DFT results

HSE06 predicts that the complex formed by F replacing O and Ga replacing Sn in rutile SnO2 (charge +1, spin 1/2, about Cs symmetry, nucleus: O with 1 Ga at 2.18 Å and 2 Sn at 2.20 to 2.21 Å, with the most spin) has a ¹⁷O principal hyperfine coupling constant (smallest in magnitude) of 78.3 MHz, an oxygen-17 hyperfine interaction tensor eigenvalue with the middle absolute value of 79.0 MHz, a ¹⁷O HFC principal value Aii (greatest in magnitude) of -317 MHz and a core contribution to the ¹⁷O Fermi contact term of 114 MHz.

RPBE on r2SCAN geometries predicts that La diffusion by exchange with a vacancy in RuSi [Pm-3m] (on the Ru sublattice, in a pair with one Ru vacancy) (remark: not checked against measurements; an upper bound; activation energies built on it missed their lab check) has a migration barrier in all three dimensions of 2.97 eV and an energy of the highest solute–vacancy exchange transition state above the lowest-energy solute–vacancy pair of 0.52 eV.

HSE06 gives a Mo interstitial in ordered GeSe0.25S0.75 [P-1] (alloy with an ordered atomic arrangement) a nearest-neighbour Mo–S distance, charge state +4 of 2.42 angstrom, a nearest-neighbour Mo–S distance, charge state +3 of 2.42 angstrom, a nearest-neighbour Mo–Ge distance, charge state +2 of 2.44 angstrom, a nearest-neighbour Mo–Ge distance, charge state 0 of 2.38 angstrom, a nearest-neighbour Mo–Ge distance, charge state -2 of 2.46 angstrom and a nearest-neighbour Mo–S distance, charge state -4 of 2.40 angstrom.

r2SCAN on r2SCAN+rVV10 geometries predicts that a surface Zn atom (bonded to 3 O, and to N of the adsorbate; 1.2 Å below the adsorbate-free surface's top heavy atom) beside the adsorbed product of the step O-H* + SnMe(NMe2)3 → O-SnMe(NMe2)2* + HNMe2 on hydroxyl-covered wurtzite-type ZnO(0001) bearing 5.6 bridge-bonded OH groups per square nanometer (surface coverage 0.92 nm⁻²) (remark: the slab has an unscreened polarization field; the product may have lower forms) has a ground-state Bader charge of Zn of 1.25 e and a Q_Bader of Zn (final state, incl. core-hole charge) of 1.82 e.

r2SCAN+rVV10//rev-vdW-DF2 predicts that RuCl4 on Al-precovered (14.9 nm⁻²), Al-terminated RuAl(100) (1.07 nm² surface supercell) (remark: the same calculation in rev-vdW-DF2 missed its lab check on clean surfaces; an adsorbed state may be short-lived; the layer is metastable; may be bound too weakly, as this method favours another spin) has an Ead (negative = bound) of -6.27 eV and an adsorption energy penalty vs. the clean surface (positive = weaker binding) of 0.77 eV.

ωB97M-V//ωB97X-D3(BJ) predicts that gaseous SeH(NiPr2) (name: (diisopropylamido)hydridoselenium) (remark: the ion is at best metastable) has a change in cation energy upon geometry optimization from the neutral structure of -0.96 eV.

PBEsol predicts that an Au interstitial in c-BN (at the lowest point of the migration energy curve) (remark: not checked against measurements) has a lowest eigenvalue of the elastic dipole tensor in charge state -1, with the Fermi level at the VBM (positive for lattice expansion) of 43.9 eV, an intermediate principal value of the elastic dipole tensor (positive = expansive) for charge state -1, Fermi level at the VBM of 59.5 eV and a largest principal value of the elastic dipole tensor in charge state -1 with the Fermi level at the VBM (positive for lattice expansion) of 86.4 eV.

PBEsol (partly with r2SCAN force constants) + T-matrix and Boltzmann transport predicts that Pt replacing Al in AlN (q = +1, 2 unpaired e⁻, directional avg., excl. free-carrier scattering) (remark: the same calculation in r2SCAN missed its lab check on dopants that give free carriers; the defect's scattering is probably a little low; leaves out scattering by the defect's spin or reorientation) has a 300 K lattice thermal conductivity at a defect density of 1E17 cm-3 of 309 W m-1 K-1, a kL (300 K, defect conc. 1e18 cm⁻³) of 291 W m-1 K-1, a phonon contribution to the thermal conductivity at 300 K with 1 × 10¹⁹ defects per cm³ of 225 W m-1 K-1, a κ_latt(300 K) at a defect concentration of 1×10²⁰ cm⁻³ of 96.3 W m-1 K-1 and a 300 K lattice thermal conductivity at a defect density of 1E21 cm-3 of 21.8 W m-1 K-1.

RPBE-D3(0) on r2SCAN+rVV10 geometries predicts that one S guest atom on suspended monolayer graphene with a six-vacancy pore (one ring) (remark: barely checked against measurements) has an E(host) + E(free atom) − E(host + atom) at the lowest-energy site of 7.37 eV and an energy of the most stable site referenced to the pristine-sheet adatom of -6.76 eV.

HSE06 ΔSCF on r2SCAN+rVV10 geometries gives an O atom (in C9H21O3Ti; bonded to C and Ti; accepting an H bond from O; one of 3 alike) of the adsorbed product of the step O-H* + Ti(OiPr)4 → O-Ti(OiPr)3* + iPrOH on hydroxyl-covered anatase TiO2(001) with a terminal OH density of 4.7 × 10¹⁴ cm⁻² (surface coverage 0.78 nm⁻²) (remark: not checked against measurements; the real surface's full reconstruction is left out; the product may have lower forms) a core-level O 1s binding-energy shift relative to O bonded to C and Ti in gaseous Ti(OiPr)4 of -0.10 eV.

r2SCAN predicts that lateral P diffusion within the coincidence-lattice interface of Rh(111) on N-terminated TiN(111) (16:13 lattice match, 13.9° rotation, strains of -0.4% and -0.4% in TiN) (remark: this method missed its lab check; an idealized interface) has an energy difference between substitutional P and the most stable state of P there of 0.00 eV and a relative stability of the P_Rh–V_Rh pair (energy above the most stable P state there) of 0.12 eV.

r2SCAN on HSE06 geometries gives Si on Ga's site next to a vacancy of Ga in zinc-blende GaAs [F-43m] (charge -1, spin 1/2, about C1 symmetry, nucleus: As with 4 Ga at 2.46 to 2.50 Å, 4.08 Å from the atom with the most spin) a CQ(⁷⁵As) of 16.8 MHz and a N↑ − N↓ in the atom's Voronoi cell of 0.045 electrons.

ωB97M-V/SMD//B3LYP-D4 gives the aqueous oxidation of the Si-P bond of SiH2(OH)-PH2 (a cluster model of phosphorus-doped silicon) by ClO⁻ (3 further explicit waters, etchant at 1 mol/L, an alternative to the lowest path found, one-step oxidation) (remark: this method missed its lab check; only the oxidant's O transfer was searched, and its Cl transfer may be much faster) an activation free energy at 25 °C (largest rise from the reactants or any earlier minimum) of 49.9 kJ mol⁻¹.

ωB97M-V//ωB97X-D3(BJ) predicts that the gas-phase oxygen transfer Rh(C2H4)2(acac) + N2O → RhO(C2H4)2(acac) + N2 (acac: acetylacetonate) has a κ_Eck (highest-energy TS, triplet channel, 100 °C) of 1.2, a κ_Eck (highest-energy TS, triplet channel, 200 °C) of 1.1, a κ_Eck (highest-energy TS, triplet channel, 300 °C) of 1.1 and a κ_Eck (highest-energy TS, triplet channel, 400 °C) of 1.1.

r2SCAN+rVV10 gives the α-quartz SiO2(0001) surface bearing 9.7 geminal silanols per nm², with 9.7 OH per nm² then replaced by Cl (surface unit cell of 1.44 nm²) (remark: a rebuilt layer, which a real surface needn't reach) an initial mean Bader charge on lifted surface Si with 2 bonds to added Cl of 3.35 e, a mean net Bader charge after modification, lifted surface Si atoms bonded to 2 added Cl atoms of 3.22 e, a mean intact Si–O back-bond length prior to modification for a raised surface Si atom that binds 2 added Cl of 1.614 angstrom and an average post-modification Si–O bond distance over the unbroken backbonds of lifted surface Si coordinated to 2 added Cl of 1.610 angstrom.

r2SCAN gives the defect pair of interstitial nitrogen and off-center chlorine substituting for ruthenium in Ru [P6_3/mmc] (96-site cell, pair separation 2.50 Å, no common host neighbours, Cl with 3 and N with 5 Ru neighbours) a minimum N-Ru distance of 1.96 angstrom.